formula; space group; theory; remark; result
Mg-Ga compound MgGa₂; Cmmm; DFT-r2SCAN; -; Mg-site Vzz 0.03 ×10²¹ V/m²
Pd-Cu-Al compound PdCuAl₃; Cmc2₁; DFT-r2SCAN; -; "Im ε_inter at ħω = 3 eV 18; Im ε_inter at ħω = 5 eV 6.8"
Ba-Sr-In compound Ba₄Sr₃In; P4/mmm; DFT-r2SCAN; -; heat of formation -0.16 eV atom⁻¹
Zr-Ta-Fe compound ZrTa₃Fe₈; R3m; DFT-r2SCAN; -; net magnetic moment μ 1.33 μB per atom
NaCuI₂Br₆; P-1; r2SCAN+rVV10 shifted to the HSE06 gap; -; "refractive index extrapolated to infinite wavelength 3.52; ion-clamped dielectric constant 12.4; index of refraction n for 589 nm light 2.03; birefringence in the long-wavelength limit 2.872; birefringence at a wavelength of 589 nm 0.887; photon energy hν at the 1 per micron onset of direct absorption 0.57 eV"
Co(H₂PO₂)Cl·H₂O; Pbca; r2SCAN+U+rVV10; -; "Co-site Vzz 9.42 ×10²¹ V/m²; Co quadrupolar asymmetry parameter ηQ 0.34; Co quadrupolar coupling constant CQ (absolute value) 95.6 MHz; highest-frequency Co NQR line 20.3 MHz; P-site Vzz -3.16 ×10²¹ V/m²; P quadrupolar asymmetry parameter ηQ 0.92"
Y-Ir-Cu compound Y₆IrCu₅; Cmmm; DFT-r2SCAN; -; "N(EF) with SOC 0.63 per eV per atom; spin-orbit-corrected cohesive energy E_coh 4.55 eV atom⁻¹"
CaNi₄SbP₂; P4/mmm; DFT-r2SCAN; metallic, and in good metals electrons carry most of the heat; "bulk modulus divided by modulus of rigidity 2.66; speed of longitudinal sound waves 5.34 km/s; transverse speed of sound 2.68 km/s; average sound speed v_avg 3.00 km/s; Debye temperature (ΘD) 364 K; minimum lattice thermal conductivity 0.99 W/(m·K)"
Sr-Fe-Zn-Ga compound SrFeZnGa₂; P4/mmm; DFT-r2SCAN; -; ρλ along the worst axis 158 ×10⁻¹⁶ Ω m²
Co₂TeO₃; C2/c; r2SCAN+U; -; "bulk modulus divided by modulus of rigidity 2.51; speed of longitudinal sound waves 3.62 km/s; transverse speed of sound 1.85 km/s; average sound speed v_avg 2.07 km/s; Debye temperature (ΘD) 255 K; minimum lattice thermal conductivity 0.70 W/(m·K)"
Co₂RhSe₆ (cobalt rhodium selenide); C2/m; DFT-r2SCAN; -; "intraband plasma frequency 2.13 eV; square root of the mean-square Fermi velocity 3.74 ×10⁵ m/s; product of electrical resistivity ρ and carrier mean free path λ 44.5 ×10⁻¹⁶ Ω m²; lowest plasma frequency ωp 1.07 eV; maximum plasma energy ħω_p 2.60 eV; resistivity × MFP along the best axis 33.0 ×10⁻¹⁶ Ω m²"
Li2CrVO4; C2/m; DFT-HSE06; -; "magnitude of the largest Cr magnetic moment within atomic spheres 2.44 Bohr magnetons; magnitude of the largest V magnetic moment within atomic spheres 1.51 Bohr magnetons"
Hf-Zr-Rh compound HfZr₆Rh₂; C2/m; DFT-r2SCAN; -; "Hf-site Vzz -8.35 ×10²¹ V/m²; Hf quadrupolar asymmetry parameter ηQ 0.19; Hf quadrupolar coupling constant CQ (absolute value) 680 MHz; highest-frequency Hf NQR line 145 MHz; Rh-site Vzz -3.71 ×10²¹ V/m²; Rh quadrupolar asymmetry parameter ηQ 0.88"
BaMg₃(CO₃)₄; R32; DFT-r2SCAN; -; "average Bader volume of Ba 21.6 Å³; average Bader volume of Mg 4.8 Å³; average Bader volume of C 3.0 Å³; average Bader volume of O 14.2 Å³"
NaLiPo; P4/nmm; r2SCAN+rVV10; -; "Po 6p orbital occupancy per atom 5.3; Po 6p-band center vs. VBM (occupied states) -1.39 eV"
kyanite (Al₂SiO₅); -; DFT-r2SCAN; -; "hole mass 8° off the (010) normal 1.7 m0; hole effective mass at 39 degrees from the crystallographic a direction 3.2 m0; mh at 38° to [001] 4.9 m0"